[DFT (r2SCAN)] In2S3 (No. 167), pressure: 4 GPa: calculated minimum direct energy gap = 1.606 eV; vs measured: In2S3 (β, I41/amd) at ambient pressure: smallest direct gap 2.03 eV (300 K, optical)